* melt-quenched amorphous InGaZnO₄ (quench rate 3 K/ps), metal atom (of those within 4 Å) whose 1s level changes most at interstitial H (charge +1): HSE06 on r²SCAN geometries (remark: such values missed their lab check; a learned potential made the glass; some sites include a lasting rearrangement of the glass) mean absolute ⁷¹Ga quadrupolar coupling constant C_Q over 5 sites where that atom is Ga 16.2 MHz, smallest absolute ⁷¹Ga NQCC (C_Q) across 5 sites where that atom is Ga 3.4 MHz, absolute ⁷¹Ga C_Q (highest of 5 sites where that metal is Ga) 34.4 MHz, 1σ scatter in the magnitude of C_Q(⁷¹Ga) over 5 sites occupied by Ga 11.7 MHz